First-principles data

Q: What does DFT-HSE06 give for WIrCu in #129?
A: The density of states within about 0.2 eV of the Fermi level is 0.496 states/eV per atom.

Q: What does DFT-PBEsol give for Li5Cu3 in #123 (on the lattice of Au5Cu3)?
A: The density of states within about 0.2 eV of the Fermi level is 0.339 states/eV per atom.

Q: What does DFT-HSE06 give for IrGa2 in Fm-3m?
A: The density of states within about 0.2 eV of the Fermi level is 0.374 states/eV per atom and the mean Fermi velocity is 10.16 10⁵ m/s.

Q: What does optPBE-vdW give for MgRh2Si in #123?
A: The density of states within about 0.2 eV of the Fermi level is 0.407 states/eV per atom and the mean Fermi velocity is 4.326 10⁵ m/s.

Task: estimate the rMS-RPBEl result for Sc4Sb3S in #65 (on the lattice of Sc4As3S).
Answer: density of states within about 0.2 eV of the Fermi level 0.288 states/eV per atom

Q: What does DFT-r2SCAN give for CaLaAuZn in #216?
A: The density of states within about 0.2 eV of the Fermi level is 0.670 states/eV per atom, the mean Fermi velocity is 4.522 10⁵ m/s, the Drude plasma energy (mean over directions) is 4.028 eV and the resistivity times mean free path, ρλ (mean over directions) is 16.27 10⁻¹⁶ Ω m².

Q: What does WC give for B2 TiCu in #221 (on the lattice of TiRu)?
A: The density of states within about 0.2 eV of the Fermi level is 0.841 states/eV per atom, the mean Fermi velocity is 2.936 10⁵ m/s, the spin polarisation near the Fermi level is 2.32 % and the largest spin moment on one atom is 0.590 μB.

Task: estimate the TM result for Ta2Ru3In in P4/mmm.
Answer: density of states within about 0.2 eV of the Fermi level 0.661 states/eV per atom

Task: estimate the DFT-r2SCAN result for CaLiIn5 in #123.
Answer: density of states within about 0.2 eV of the Fermi level 0.447 states/eV per atom

Task: estimate the OFR2 result for Ba2ZnAl7 in #115 (remark: doubtful).
Answer: density of states within about 0.2 eV of the Fermi level 0.314 states/eV per atom

Q: What does TM give for ordered Sn0.5Ge2.5C in #160 (+1.5% biaxial strain in the (0001) plane)?
A: The density of states within about 0.2 eV of the Fermi level is 0.092 states/eV per atom.

Task: estimate the rev-vdW-DF2 result for orthorhombic OsB2 (-1% biaxial strain in the (001) plane).
Answer: density of states within about 0.2 eV of the Fermi level 0.200 states/eV per atom

Q: What does DFT-PBEsol give for HfPd2Si in #194?
A: The density of states within about 0.2 eV of the Fermi level is 0.622 states/eV per atom, the shear modulus (Hill average) is 68.88 GPa, the Young's modulus (Hill average) is 184.0 GPa, the elastic constant C11 is 286.8 GPa, the elastic constant C12 is 171.0 GPa and the elastic constant C13 is 116.9 GPa.

Task: estimate the DFT-PBEsol result for Au2Ag2Al in #139.
Answer: density of states within about 0.2 eV of the Fermi level 0.261 states/eV per atom, shear modulus (Hill average) 22.98 GPa, Young's modulus (Hill average) 65.25 GPa, elastic constant C11 145.1 GPa, elastic constant C12 130.9 GPa and elastic constant C13 132.0 GPa

Q: What does DFT-r2SCAN give for Y2PtO2 in #139 (remark: doubtful)?
A: The density of states within about 0.2 eV of the Fermi level is 0.004 states/eV per atom.

Task: estimate the DFT (LDA) result for full-Heusler TiCo2Ga (+1.5% biaxial strain in the (001) plane).
Answer: density of states within about 0.2 eV of the Fermi level 0.841 states/eV per atom, mean Fermi velocity 2.309 10⁵ m/s, spin polarisation near the Fermi level 7.38 %, largest spin moment on one atom 0.226 μB, energy relative to the unstrained cell 2.056 meV/atom and mean in-plane stress, positive in tension 2.187 GPa

Task: estimate the MS-B86bl result for AgCu2Pt in Ama2.
Answer: density of states within about 0.2 eV of the Fermi level 0.361 states/eV per atom

Task: estimate the DFT-r2SCAN result for HfZrCo2Zn in #44 (+2.25% uniaxial strain along [010]).
Answer: density of states within about 0.2 eV of the Fermi level 0.863 states/eV per atom, energy relative to the unstrained cell 4.857 meV/atom and uniaxial stress, positive in tension 4.250 GPa

Task: estimate the DFT-r2SCAN result for W2IrNiCu2Al2 in #115.
Answer: density of states within about 0.2 eV of the Fermi level 0.726 states/eV per atom

Task: estimate the r²SCAN-L result for CuNb2Sb3 in #115.
Answer: density of states within about 0.2 eV of the Fermi level 0.589 states/eV per atom

Task: estimate the DFT-HSE06 result for CoAl4 in #139 (+2.25% shear strain between [110] and [001]).
Answer: density of states within about 0.2 eV of the Fermi level 0.314 states/eV per atom

Task: estimate the LAK result for millerite (NiS) in R3m.
Answer: density of states within about 0.2 eV of the Fermi level 0.428 states/eV per atom

Q: What does DFT (LDA) give for Tl2SbBi in #122?
A: The density of states within about 0.2 eV of the Fermi level is 0.200 states/eV per atom.

Task: estimate the DFT (LDA) result for CdLaPt2Al2 in #164.
Answer: density of states within about 0.2 eV of the Fermi level 0.506 states/eV per atom